rev-vdW-DF2 gives Ru(PhEt)(chd) adsorbed on Ru(0001) precovered with 1.3 PhEt per nm² (1.59 nm² cell, PhEt: ethylbenzene, chd: 1,3-cyclohexadiene) a net Bader charge on the adsorbate of -0.28 e, a work function change on adsorption of -0.40 eV and a highest harmonic wavenumber of the adsorbate of 3074 cm-1.